| Crystal | Symmetry | Method | Wavelength (dip in reflectance) [nm] | Reflectance (dip in reflectance) [%] |
|---|---|---|---|---|
| Rh3Al | P63/mmc | r²SCAN | 440 | 58 |
| Cr4MnAl | P4/mmm, No. 123 | r²SCAN | 570 | 47 |